First-principles data

crystal, symmetry, case, functional, remark, result, experimental value
LaNpAu4Ge4, "Cmmm, orthorhombic", -, PBEsol+D3(BJ)-ATM, -, average volume per atom 19.0 Å^3/atom, -
ScOCl, "Pmmn, orthorhombic", "free-standing 2D crystal, N = 2 layers", r2SCAN+D3(BJ), -, cleavage energy Ecl 0.23 J m-2, -
Sr2AuN, "R-3m, rhombohedral", "(11-20)-oriented surface, 3.8-Å-thick slab", HISS, -, E_vac − E_VBM 3.27 eV, -
GdPtSi, "I41md, tetragonal", "(110)-oriented surface, 11.6-Å-thick slab", HSE, -, work function 3.82 eV, -
LiZrRhPb, "F-43m, cubic", -, r²SCAN, -, formation enthalpy -0.62 eV atom⁻¹, -
ScIn6GaN8, "C2/m, monoclinic", "neutral scandium-on-indium antisite (Sc_In) (site 3 of 3), 32-atom host supercell", r2SCAN+D3(BJ)-ATM, -, calculated largest spacing between adjacent energy levels near the Fermi level 0.894 eV; calculated energy separation between the highest filled and lowest empty states 0.894 eV, -
V3Ru, "Cmcm, orthorhombic", -, WC, -, DOS near EF (about ±0.2 eV) 0.568 states/eV per atom, -
CaBiO2Cl, "P21/m, monoclinic", "(010)-oriented surface, 8.2-Å-thick slab", r2SCAN+D4+SOC, doubtful: it includes the strain energy of another functional's geometry, surface energy per unit area 0.64 J m-2, -
Ca2Pd7GaP3, "I-4m2, tetragonal", "neutral palladium-on-phosphorus antisite (Pd_P) (4-fold site), relative to the pure elements, supercell of 26 atoms", HSE, doubtful: it includes the strain energy of another functional's geometry, energy of formation 2.77 eV, -
GaAl5P3Sb3, "Pmm2, orthorhombic", "nitrogen-for-phosphorus substitution (N_P) (site 2 of 2), 1 out of 6", HSE, -, calculated energy separation between the highest filled and lowest empty states 0.000 eV, -
Ta2Cr2O11, "R-3m, rhombohedral", -, N12-SX, -, calculated energy gap 3.22 eV, -
Ba2AgZn3In4, "C222, orthorhombic", "cadmium-for-indium substitution (Cd_In) (site 2 of 3), 1 out of 12", HSE, -, DOS near EF (about ±0.4 eV) 0.469 states/eV per atom, -
HfPd2Cu, P4/mmm, "neutral Cu vacancy, 32-atom cell, from the pure elements", MACE-MPA-0 (machine-learned potential), -, energy of formation 0.72 eV, -
BaCaMg4Bi4, Cmmm, -, GGA-PBEsol, -, formation enthalpy -0.54 eV atom⁻¹, -
Li2NiO3, "C2/m, monoclinic", "copper-for-nickel substitution (Cu_Ni), 1 out of 8", LDA+U, -, calculated largest spacing between adjacent energy levels near the Fermi level 0.460 eV; calculated energy separation between the highest filled and lowest empty states 0.460 eV, -
In2NP, "Cm, monoclinic", "neutral vacant indium site (Va_In) (site 1 of 6), relative to the pure elements, supercell of 36 atoms", GGA-PBEsol, -, energy of formation 3.01 eV, -
AgCuO2, "P21/c, monoclinic", "(001)-oriented surface, 9.6-Å-thick slab", PBEsol+D3, -, work function 5.58 eV, -
Ca4PdAg, "P4/mcc, tetragonal", -, GGA-PBEsol, -, c33 58.84 GPa; c44 12.14 GPa; Poisson's ratio (Hill) 0.305; polycrystalline longitudinal sound velocity 3.942 km/s; transverse acoustic velocity vT in polycrystalline form 2.088 km/s; elastic-constant Debye temperature TD 228.9 K, -
SrS3, -, "(100)-oriented film, thickness ≈ 13 Å, Se substituted for the outermost S", sX-LDA, -, calculated energy gap 1.89 eV, -
L12 TiPt3, Pm-3m, "Y substituting for Pt, 1 in 24", r2SCAN+SOC, -, energy of substitution 1.22 eV, -
BaRh2In, R-3m, "(11-20) surface, 9.2 Å film", vdW-DF3-opt2, doubtful: it includes the strain energy of another functional's geometry, surface energy per unit area 1.08 J m-2, -
Zr2Cu2GeSiAs2, "P-4m2, tetragonal", -, GGA-PBEsol, -, DOS near EF (about ±0.4 eV) 0.207 states/eV per atom, -
MnPtCu2, "I4/mmm, tetragonal", "(100)-oriented surface, 5.5-Å-thick slab", HSE, -, calculated energy gap 0.00 eV, -
C40 VSi2, -, -, GGA-PBEsol, -, formation enthalpy -0.59 eV atom⁻¹, formation enthalpy -125.52 kJ/mol (298 K)
Sc3AlN4, "P2/m, monoclinic", "silicon-for-aluminum substitution (Si_Al), 1 out of 4", r²SCAN, -, unit-cell parameter a 5.404 Å; lattice parameter b 3.112 Å; c 10.35 Å; average bond length at the dopant site (6 nearest neighbors) 2.098 Å; volume change per atom 0.357 %, -
BaSrPtGe, "R3m, rhombohedral", "aluminum-for-germanium substitution (Al_Ge), 1 out of 7", PET-OMat-S (machine-learned potential), -, energy of substitution 0.18 eV, -
TiPtPdAu, I-4m2, "(100) surface, 7.9 Å film", EAM (force field), -, surface energy per unit area 1.47 J m-2, -
LaCoBN, "P4/nmm, tetragonal", "(100)-oriented surface, 12.9-Å-thick slab", LDA, doubtful: it includes the strain energy of another functional's geometry, surface energy per unit area 2.11 J m-2, -
FeVO4-IV, -, "(001)-oriented surface, 4.8-Å-thick slab", PBEsol+DMFT, not the ground state, maximum long-time d-shell magnetic moment in the paramagnetic phase 4.563 μ_B; largest instantaneous d-shell moment m_inst 4.606 μ_B, -
KLiRhF6, "P312, trigonal", "(11-20)-oriented surface, 10.5-Å-thick slab", GGA-PBEsol, -, net spin moment 0.11 μ_B/atom, -
Ba3IrO7, "P4/mbm, tetragonal", -, HSE, -, largest atomic spin magnetic moment 0.453 μ_B, -
Zr4Ta2Si3C2, "C2, monoclinic", -, MACE-MPA-0 (machine-learned potential), -, average volume per atom 16.9 Å^3/atom, -